{"formula": "SrZrN2", "sg": "I-42d", "case": "pressurized to 4.5 GPa", "xc": "LAK", "reciprocal of the direction-averaged inverse hole effective mass [m₀]": 1.083}